Computed values

bare W(110), surface W atom (bonded to 10 W, and to F and W of the adsorbate; level with the adsorbate-free surface's top heavy atom; one of 2 alike) beside the adsorbed product of the step WF6 → WF5* + F*, coverage 0.88 per nm²
functional: PBEsol ΔSCF on r2SCAN+rVV10 geometries
remark: its lab check passed, but had no case like this; the product may have lower forms
core-level W 4f7/2 binding energy (from the Fermi level, calibrated to one measured line): 31.30 eV
core-level W 4f7/2 binding-energy shift (relative to the substrate's own line): -0.09 eV